compound  space group  functional  bulk modulus [GPa]  expt.
OsBe$_4$Ge  F$\bar{4}$3m  r²SCAN  189  -
Si$_{16}$S$_{31}$  P1  r2SCAN+rVV10  31  -
Cd2AlTaO6  R-3  r²SCAN  209  -
Mn3Al2Si3O12  Ia-3d  r2SCAN+U  178  bulk modulus 174 GPa (spessartine, 298 K)
BaSrPt2O6  P21/m  r²SCAN  81  -
hafnium diantimonide  C2/m  r2SCAN+rVV10  86  -
La$_3$Lu$_3$MoSn$_2$  P$\bar{6}$2m  r²SCAN  60  -
InZr$_4$N$_5$  I4/m  r²SCAN  239  -
MgHfZr$_4$N$_6$  P$\bar{3}$m1  r²SCAN  235  -
Ba$_4$PdSe$_3$  P$\bar{6}$m2  r2SCAN+rVV10  38  -
MnMoO4  R-3  r2SCAN+U+rVV10  46  -
neodymium disilicate  P4$_1$2$_1$2  r²SCAN  142  -
YNi  Cmcm  r²SCAN  80  -
Ra$_4$SnAs$_4$  P4$_2$/nmc  r2SCAN+rVV10  37  -
FeAlSi$_4$O$_{11}$  P1  r2SCAN+U  48  -
Rb$_2$Ni$_2$C$_6$O$_{15}$  R$\bar{3}$c  r2SCAN+U  38  -
Mn8Ge2B3  Pmmn  r²SCAN  124  -
KHf$_2$Se$_4$  Pnma  r2SCAN+rVV10  62  -
Ag$_3$SiO$_4$  C2/c  r²SCAN  97  -
ZrNb$_2$C$_3$  Immm  r²SCAN  284  -
titanium dioxide  Pbcn  r²SCAN  224  TiO2 (rutile, P42/mnm): bulk modulus 224 GPa
Zr$_5$TaSb$_3$  Immm  r²SCAN  123  -
Na$_{15}$W$_4$O$_{20}$  P$\bar{1}$  r2SCAN+U  63  -
Ta$_2$CS  P6$_3$/mmc  r²SCAN  203  -
Y$_3$O$_2$  Immm  r²SCAN  110  -
KSr$_2$Nb$_3$Os$_8$Sn$_5$  P4/mmm  r²SCAN  51  -
Bi$_8$Se$_9$  R$\bar{3}$m  r2SCAN+rVV10  35  -
Ta12TlGe3C6Se6  P-62m  r²SCAN  77  -
Ru2ZnSn  P63/mmc  r2SCAN+rVV10  168  -
MoP$_2$S  P$\bar{1}$  r²SCAN  80  -
Rb$_4$Sr$_2$ZrNbO$_7$N  Pc  r2SCAN+rVV10  72  -
MnPt$_2$Cu  P4/mmm  r²SCAN  195  -